At the ωB97X-D3(BJ) level, the gas-phase reaction Mo(CO)5 + SiH3NHSiH3 → MoH(N(SiH3)2)(CO)5 (second reactant: a molecular model of an imide bridge; surface modeled: silicon nitride) (remark: the product's new H bridges the metal and a ligand's carbon) shows a Hirshfeld atomic charge q(Mo) in the product of 0.34 e.